Calculated properties

1. Ba2ZnSeO6 (Fm-3m, #225): sX-LDA average volume per atom 11.9 Å^3/atom